First-principles data

With PBEsol, we obtain for lead tin titanium oxide (Pb2SnTiO6) (P4/mmm) an energy of formation of -1.93 eV per atom.